DFT results

RPBE run on cubic CsPbCl3 (Pm-3m) finished: heat of formation = -1.54 eV per atom